trigonal Te (P3121), +0.75% uniaxial strain along [1-100]; DFT-PBEsol; E_strain 0.158 meV/atom; axial stress under uniaxial loading (tensile positive) 0.218 GPa